First-principles data

formula & system & method & remark & (0/-1) charge transition level above the a-In$_3$GaZn$_2$O$_8$ VBM [eV] \\
\hline
nitrogen on the oxygen site near the interface of a-Al$_2$O$_3$ on a-In$_3$GaZn$_2$O$_8$ & d = 0.1 Å from interface 1 into a-In$_3$GaZn$_2$O$_8$, first shell 1 Al / 1 Ga / 1 In & r2SCAN meta-GGA & one site in one model; a metastable level in HSE06; the glass itself may hold the carrier; the same calculation in HSE06 missed its lab check & 0.80 \\
indium on the hafnium site near the interface of a-HfO$_2$ on a-In$_3$GaZn$_2$O$_8$ & 2.1 Å from interface 1 in a-HfO$_2$, coordinated by 8 O & r2SCAN meta-GGA & one site in one model; one charge is only metastable; the same calculation in HSE06 missed its lab check & -0.08 \\